Computed values

PtSe₄Y₅ (100) surface [I4/mmm], 6.0 Å thick film | HSE | calculated Eg: 0.00 eV
FePd₅ (010) surface [Cmmm], 17.2 Å thick film | HSE | calculated Eg: 0.00 eV
LiBaAlF6 [P312], (11-20) surface, 7.7 Å film | HSE | calculated Eg: 7.81 eV
BeMgTe₄Zn₂ [Pm] | DD-RSH-CAM | calculated Eg: 2.97 eV
Sc4Si2TeSe [P2/m] | M06-SX | calculated Eg: 0.00 eV
CsSe₃Te [P2₁/c] | HSE | calculated Eg: 1.52 eV
PbMgAsO4Cl [C2/c] | HSE03 | calculated Eg: 4.10 eV
ClLiO₂ [P4₂/ncm] | GW (G0W0 from PBEsol) | calculated Eg: 5.87 eV
Ag₆AsPSe₈ [Pm] | HSE | calculated Eg: 1.12 eV
MgNiP [P4/nmm] | HSE | calculated Eg: 0.00 eV
Mo₄PtTa₅ (110) surface [P4/mmm], 9.1 Å thick film | HSE | calculated Eg: 0.00 eV
F₈Ni₂Pt (100) surface [C2/m], 9.2 Å thick film | HISS (remark: not the ground state) | calculated Eg: 5.12 eV
La3Pt4Zn4 [Immm] | vdW-DF-cx | calculated Eg: 0.00 eV
CSc₄Se₃ [Cmmm] | GGA-PBEsol | calculated Eg: 0.00 eV
CaPbO3 [Pnma], (001) surface, 8.5 Å film | HSE | calculated Eg: 1.71 eV
Ge₅N₈Zr [I4̄] | HSE | calculated Eg: 2.88 eV
OsAl [Pm-3m], (110) surface, 8.5 Å film | HSE | calculated Eg: 0.00 eV; vs experiment: bulk OsAl (Pm-3m): band gap = 0 eV (a metal, no gap)
RuV₃ [Cmcm] | HSE | calculated Eg: 0.00 eV
CaGeSr [F4̄3m] | PBEsol+D3(BJ) | calculated Eg: 0.77 eV
CuSbSeTe [C2/m] | OFR2 | calculated Eg: 0.36 eV
LiGe2As3 [Imm2] | HISS+SOC (remark: doubtful) | calculated Eg: 0.68 eV
Al₂MgZn₂ (100) surface [I4/mmm], 7.7 Å thick film | HSE | calculated Eg: 0.00 eV
CSV₂ [R3̄m] | HISS | calculated Eg: 0.00 eV
BiIrSc [F4̄3m] | HSE | calculated Eg: 0.00 eV
GeIn₂Pd₅ [Pbam] | HSE | calculated Eg: 0.00 eV
AuGaSe2 [I-42m] | WC | calculated Eg: 1.27 eV
Nb2MoSe6 [C2/m], sheet, 1 layer | v2-sregTM | calculated Eg: 0.00 eV
Al₄NbRu₅ (110) surface [P4/mmm], 8.6 Å thick film | HSEsol+SOC | calculated Eg: 0.00 eV
Au₂Ge₂ScY [P3m1] | HSE | calculated Eg: 0.00 eV
PbO (lead(II) oxide) [Pnma] | r²SCAN+rVV10 | calculated Eg: 2.01 eV; vs experiment: PbO (α-PbO litharge, tetragonal, P4/nmm): band gap = 1.92 eV
rock-salt dysprosium monoselenide (001) surface, 11.5 Å thick film | r²SCAN | calculated Eg: 0.00 eV
CsBr (cesium bromide) [P6₃/mmc] | HSE | calculated Eg: 5.07 eV; vs experiment: CsBr (CsCl type, Pm-3m): band gap = 7.3 eV (mostly low-temperature values)